DFT-PBE predicts that ZrSiC2 (P6_3mc) has an electron effective mass of 0.21 mₑ. DFT-PBEsol gives Cs2PdPt2S4 (C2/m) an electron effective mass of 1.42 mₑ. DFT-PBEsol predicts that InGa5Al2P6Sb2 (Fmm2) has an electron effective mass of 0.11 mₑ. DFT-PBEsol gives ScAlO3 (C2/m) an electron effective mass of 1.31 mₑ. r²SCAN+rVV10 predicts that GeBi2Se4 (R3m) has an electron effective mass of 0.57 mₑ. DFT-PBEsol predicts that HfSnSi2O8 (Fmm2) has an electron effective mass of 1.12 mₑ. DFT-PBE gives SnGe4Te5 (Cm) (remark: doubtful) an electron effective mass of 0.26 mₑ. DFT-PBE predicts that Li3Ga2AlO6 (C2/m) has an electron effective mass of 0.46 mₑ.